Simulation summary

[DFT (r2SCAN)] MgCdHg2Se4 in P3m1: mean atomic volume = 28.6 Å³/atom
[HISS] tetragonal Ca2ZnGa3Al4 in P-4m2, No. 115: mean atomic volume = 19.9 Å³/atom